| crystal | space group | case | functional | remark | result |
|---|---|---|---|---|---|
| gas-phase reaction HfCpCl3 + Si(OH)(OSiH3)3 → Hf(OSi(OSiH3)3)Cl3 + CpH | - | second reactant: a molecular model of a lone silanol; surface modeled: silica | ωB97X-D3(BJ) | - | 298 K reaction entropy at 1 bar -32.5 J/(mol K); reaction zero-point energy change ΔE_ZPE -1.4 kJ/mol |
| PH3 adsorbed on Si(111), with one H on each top Si atom | - | coverage 0.87 per nm², intact | HSE06-D3//r²SCAN+rVV10 | not checked against measurements | adsorption energy E_ads (negative = exothermic) -0.20 eV |
| gas-phase reaction Pb(OMe)2 → PbH(OMe) + HCHO | - | - | ωB97M-V | - | absolute wavenumber of the transition state's imaginary normal mode 265 cm⁻¹; transition-state C-H bond length (bond being broken) 1.973 angstrom; transition-state Pb-O bond length (bond being broken) 2.471 angstrom; TS Pb-H bond distance (bond being made) 1.929 angstrom |
| Σ43 (335)[1-10] symmetric tilt grain boundary in rock-salt ZrN | - | - | DFT-r2SCAN | not checked against measurements | Griffith work of fracture to the crystal's plain, relaxed surfaces 2.98 J/m²; work of cohesion of the perfect crystal across the grain-boundary planes 5.27 J/m² |
| gas-phase reaction AlMeCl2(NCMe) → AlMeCl2 + MeCN | - | NCMe: acetonitrile | ωB97M-V//PBE0-D3(BJ) | this method missed its lab check | bond-breaking enthalpy at 298 K 96.2 kJ/mol; reaction free energy at 298 K and 1 bar 56 kJ/mol; reaction free energy at 500 K and 1 bar 28 kJ/mol; reaction free energy at 700 K and 1 bar -1 kJ/mol |
| MgCuSn | F-43m | r2SCAN structure | LAK + Boltzmann transport with a constant mean free path | the same calculation in r2SCAN missed its lab check | nH(295 K) from the magnitude of the mean Hall coefficient 3.18 ×10²² cm⁻³; Hall mobility per nanometre of carrier mean free path (T = 295 K) 1.83 cm²/(V s) |
| [1-10] symmetric tilt grain boundary Σ67(337) in FCC Au | - | - | RPBE | not checked against measurements; a lower structure may exist; the work of separation may be too high; may not be converged; may depend on the cell's size | W_sep 1.03 J/m² |
| gas-phase protolysis Pt(MeCp)(CH3)3 + N2H4 → Pt(NH2NH)(MeCp)(CH3)2 + CH4 | - | - | ωB97M-V//ωB97X-D3(BJ) | this method missed its lab check on transition metals' reaction enthalpies | ΔrH(298 K) 0.9 kJ/mol; Gibbs free energy change for the reaction at 100 °C and 1 bar 16.9 kJ/mol; Gibbs free energy change for the reaction at 200 °C and 1 bar 20.7 kJ/mol; Gibbs free energy change for the reaction at 300 °C and 1 bar 24.4 kJ/mol; Gibbs free energy change for the reaction at 400 °C and 1 bar 28.0 kJ/mol |
| amorphous InGaO_x (In/Ga = 3/1) | - | O atom (bonded to 1 In and 2 Ga; 2.74 Å from the defect) at an O vacancy holding one H (charge -1; as H on metal; the missing O was bonded to 1 In and 2 Ga; nearest metals Ga at 1.8 Å, In at 2.0 Å, Ga at 2.7 Å, Ga at 3.0 Å and Ga at 3.5 Å) | LAK on r²SCAN geometries | such values missed their lab check; a learned potential made the glass; it may ionize in a larger cell; metals trap two of the electrons, and in HSE06 such forms are almost never as stable as charge +1 | ¹⁷O NMR quadrupolar coupling parameter C_Q 5.51 MHz |
| the gas-phase dissociative electron attachment e⁻ + BBrI → BBr + I⁻ | - | - | r²SCAN-D4//ωB97X-D3(BJ) | not checked against measurements | thermochemical reaction threshold ΔE(0 K) -0.60 eV |
| amorphous Al2O3 with 7.2 OH per nm² | - | reaction Mo(CO)6 → Mo(CO)5* + CO at a full inhibitor layer of butylamine (bound by BuNH2 + OH* → C4H10N* + H2O; 3.6 per nm²), 1.11 nm² cell, gas at 10 Pa | transition-state theory on optB88-vdW//r²SCAN+rVV10 | not checked against measurements; an unconfirmed saddle; one patch of a glass that a learned potential made; the separated products may be too high; the slab has a lower form; with estimated vibrations | log10 of the site-normalized net reaction rate in s⁻¹ at 150 °C, with competing channels neglected -9.3; log10 of the site-normalized net reaction rate in s⁻¹ at 250 °C, with competing channels neglected -7.8; log10 of the site-normalized net reaction rate in s⁻¹ at 350 °C, with competing channels neglected -6.7 |
| unimolecular gas-phase decomposition of Ru(NH2)3 to Ru(NH2)2 + NH2 | - | - | B2GP-PLYP-D3(BJ)//ωB97X-D3(BJ) | not checked against measurements; a ground state's spin is unsure | energy required to break the bond at T = 0 K 3.36 eV |
| isolated Mg⁰–Fe⁰ atom pair | - | different orbitals for different spins, lowest state found | scalar-relativistic r²SCAN | - | S² expectation value at an internuclear distance of 1 Å 2.01; S² expectation value at an internuclear distance of 1.1 Å 2.02; S² expectation value at an internuclear distance of 1.2 Å 2.04; S² expectation value at an internuclear distance of 1.3 Å 2.04; S² expectation value at an internuclear distance of 1.4 Å 2.06; S² expectation value at an internuclear distance of 1.5 Å 6.07 |
| Ir(111)-(2×2) with 0.25 ML of O in fcc sites | - | C atom (bonded to H, 2 C and Ru; one of 9 alike) of intact adsorbed RuCp2, adsorption density 0.98 nm⁻² | r²SCAN on r²SCAN+rVV10 geometries | partly dissociated, with a bond stretched by over 18% | ground-state partial charge on C from Bader analysis -0.03 e; difference between the highest and lowest initial-state C 1s shifts of like atoms 0.28 eV |
| bare RuAl(110) | - | C atom (bonded to 3 H and Al) of intact adsorbed AlMe2Cl, coverage 1.00 per nm² | PBEsol ΔSCF on r²SCAN+rVV10 geometries | its lab check passed, but had no case like this; at best metastable, as a reacted form is lower | binding energy Eb of the carbon 1s level with respect to the Fermi energy after calibration to one experimental line 283.14 eV |
| methylated amorphous SiO2 with 2.8 Si-CH3/nm² and 1.4 OH/nm² (model of SiOCH) | - | reaction O-H* + Al(iBu)3 → O-Al(iBu)2* + isobutane (Al(iBu)3 = triisobutylaluminium), 1.45 nm² supercell, gas pressure 10 Pa | transition-state theory on r²SCAN+rVV10 | this method missed its lab check on sticking probabilities; one patch of a glass that a learned potential made; the slab may have a lower form | decadic logarithm of the reverse reaction rate constant, k in s⁻¹, at 250 °C -3.8; log10 of the reactive sticking probability at 250 °C 0.0 |